Computed values

| Formula | Space group | System | Theory | Remark | Result |
|---|---|---|---|---|---|
| polar Pca2₁ phase of HfO2 with 6.25 cat.% Sc and compensating vacancies on 1.56% of O sites | - | clamped to the polar phase's (111) plane at 0% biaxial strain, in its own lowest orientation, one quasi-random Hf30Sc2O63 cell | r2SCAN+rVV10 | not checked against measurements | ΔE vs. polar Pca21 film -0.1 meV per formula unit |
| h-BN | P63/mmc | Si on B's site, at the measured lattice, charge 0, spin 1/2, about C3v symmetry, nucleus: B with 3 N at 1.45 Å, 4.05 Å from the atom with the most spin, mean of 3 alike | r2SCAN on HSE06 geometries | in a test radical the isotropic part was over 25% off the all-electron value | a_iso(¹¹B) -0.16 MHz; dipolar hyperfine coupling T of ¹¹B (A∥ = a_iso + 2T) 0.45 MHz |
| the reaction HfH(NH2)Cl2* → HfHCl2* + NH2* on Hf/N-terminated HfN(100) | - | - | rev-vdW-DF2 | - | Hf-N bond length in the transition state (breaking bond) 3.24 Å; magnitude of the TS imaginary frequency with the slab atoms held fixed 133 cm^-1; net Bader charge of the adsorbate at the transition state -1.17 e; ZPVE correction to the forward barrier height -0.02 eV |
| amorphous GaZnO_x (Ga/Zn = 5/1) | - | Ga atom (neighbours O at 1.86, 1.95, 1.98 and 2.25 Å; H at 1.55 Å; nearest metal Ga at 3.02 Å; 1.55 Å from the defect) at an O vacancy holding one H (charge -1; as H on metal; the missing O was bonded to 3 Ga; nearest metals Ga at 1.9 Å, Ga at 2.0 Å, Ga at 2.5 Å, Ga at 2.9 Å and Zn at 3.0 Å) | r²SCAN | not checked against measurements; a learned potential made the glass; metals trap two of the electrons; includes a lasting rearrangement of the glass; without the cell's charged background, about 0.2 eV higher per unit of positive charge; with the core hole its sign may differ | initial-state Ga 1s core-level shift (CLS) from the mean Ga binding energy in the defect-free film 0.01 eV; ΔEB(Ga 1s, initial state) with respect to the same site in the defect-free cell 0.03 eV |